{"compound": "FeCo2Al8", "space_group": "Immm", "system": "(001) surface, 5.3 Å film", "method": "DFT (r2SCAN)", "remark": "not the ground state; doubtful", "magnetic moment [μB per atom]": 0.05}
{"compound": "Fe2PtNi4", "space_group": "Cm", "system": "(010) surface, 6.4 Å film", "method": "hybrid DFT (HSE06)", "magnetic moment [μB per atom]": 1.47}
{"compound": "Co3 Fe2 Mn1 (010)", "space_group": "Cmmm", "system": "4.0 Å thick layer", "method": "PBEsol+SOC", "magnetic moment [μB per atom]": 2.29}
{"compound": "Nb3 Te8 V1", "space_group": "R-3m", "method": "HSE06+D3(BJ)", "remark": "not the ground state", "magnetic moment [μB per atom]": 0.24}
{"compound": "RbCrI3", "space_group": "C2/m", "system": "(100) surface, 13.6 Å film", "method": "HSE12", "magnetic moment [μB per atom]": 0.80}
{"compound": "normal spinel manganese gallate", "method": "DFT (r2SCAN)", "remark": "not the ground state", "magnetic moment [μB per atom]": 0.71}
{"compound": "α″-Fe8N (101)", "system": "16.5 Å thick layer", "method": "DFT (PBEsol)", "magnetic moment [μB per atom]": 2.05}
{"compound": "Au18 Hf3 Mn2 Ta1", "space_group": "I4mm", "method": "N12", "magnetic moment [μB per atom]": 0.35}
{"compound": "MgCoO3", "space_group": "R-3", "system": "(0001) surface, 9.0 Å film", "method": "WC", "magnetic moment [μB per atom]": 0.20}
{"compound": "Cr1 F6 Sr1 (11-20)", "space_group": "R-3m", "system": "3.6 Å thick layer", "method": "hybrid DFT (HSE06)", "magnetic moment [μB per atom]": 0.25}
{"compound": "β-copper pyrovanadate", "method": "HSEsol", "remark": "not the ground state", "magnetic moment [μB per atom]": 0.18}
{"compound": "Au1 Mn2 N1 (11-20)", "space_group": "R-3m", "system": "5.7 Å thick layer", "method": "HISS", "magnetic moment [μB per atom]": 2.04}
{"compound": "Mn1 Pd8 V2", "space_group": "C2/m", "method": "hybrid DFT (HSE06)", "magnetic moment [μB per atom]": 0.85}
{"compound": "Fe1 Pd8 (100)", "space_group": "I4/mmm", "system": "8.2 Å thick layer", "method": "DFT (PBEsol)", "magnetic moment [μB per atom]": 0.65}
{"compound": "Hf1 S6 V1 Zr1", "space_group": "R3", "method": "PBEsol+SOC", "magnetic moment [μB per atom]": 0.11}
{"compound": "MnCuGa", "space_group": "P-6m2", "system": "(11-20) surface, 6.1 Å film", "method": "DFT (PBEsol)", "magnetic moment [μB per atom]": 1.13}
{"compound": "Cr1 Ge1 Zr1 (10-10)", "space_group": "P-62m", "system": "17.5 Å thick layer", "method": "hybrid DFT (HSE06)", "magnetic moment [μB per atom]": 0.88}
{"compound": "B2 Mn2 Y1 (100)", "space_group": "I4/mmm", "system": "3.4 Å thick layer", "method": "hybrid DFT (HSE06)", "magnetic moment [μB per atom]": 1.63}
{"compound": "Fe3 Hf4 Mn1 (110)", "space_group": "P4/mmm", "system": "8.8 Å thick layer", "method": "DFT (PBEsol)", "magnetic moment [μB per atom]": 0.37}
{"compound": "Mn1 Se4 Sn1", "space_group": "P2/m", "system": "2D sheet, number of layers: 2", "method": "rVV10", "magnetic moment [μB per atom]": 0.47}
{"compound": "Ti6Co5Cu", "space_group": "Immm", "system": "(001) surface, 12.5 Å film", "method": "DFT (r2SCAN)", "remark": "doubtful", "magnetic moment [μB per atom]": 0.12}
{"compound": "La2Fe3", "space_group": "P-3m1", "system": "(10-10) surface, 3.5 Å film", "method": "MS-PBEl", "magnetic moment [μB per atom]": 1.01}
{"compound": "Cs2RuCl6", "space_group": "Fm-3m", "system": "(110) surface, 10.7 Å film", "method": "hybrid DFT (HSE06)", "magnetic moment [μB per atom]": 0.22}
{"compound": "Al5 Co1", "space_group": "P-3m1", "method": "DFT (PBEsol)", "magnetic moment [μB per atom]": 0.09}
{"compound": "Pt4Ni", "space_group": "I4/m", "system": "(110) surface, 8.6 Å film", "method": "DFT (r2SCAN)", "magnetic moment [μB per atom]": 0.45}
{"compound": "Fe2 La1 Si1 (11-20)", "space_group": "R-3m", "system": "4.0 Å thick layer", "method": "hybrid DFT (HSE06)", "magnetic moment [μB per atom]": 1.27}
{"compound": "Mn1 Pt2 Zn8", "space_group": "Immm", "method": "SOGGA", "remark": "not the ground state", "magnetic moment [μB per atom]": 0.28}
{"compound": "Co1 Fe1 Ni2 (10-10)", "space_group": "P-3m1", "system": "6.4 Å thick layer", "method": "hybrid DFT (HSE06)", "magnetic moment [μB per atom]": 1.62}
{"compound": "Pt5Ni", "space_group": "Cmmm", "method": "rMS-RPBEl", "magnetic moment [μB per atom]": 0.30}
{"compound": "manganese disulfide (MnS2)", "space_group": "R-3m", "system": "2D sheet, number of layers: 4", "method": "r²SCAN+rVV10", "magnetic moment [μB per atom]": 1.00}
{"compound": "Al3 Dy1", "system": "(111) thin film, ≈7 Å thick, Dy → Sc substitution at the outermost Dy sites", "method": "r²SCAN+SOC", "remark": "doubtful", "magnetic moment [μB per atom]": 0.39}
{"compound": "Co3 Fe5 Pd2 (101)", "space_group": "P4/mmm", "system": "10.8 Å thick layer", "method": "hybrid DFT (HSE06)", "magnetic moment [μB per atom]": 2.21}